Simulation summary

[RPBE//rev-vdW-DF2] Ru(MeCp)2 adsorbed on Ru(0001) precovered with 7.5 NH per nm², 1.59 nm² of surface per periodic cell (remark: the same calculation in rev-vdW-DF2 missed its lab check on clean surfaces; the layer has a lower arrangement that the search missed): adsorption energy (negative if bound) = 0.31 eV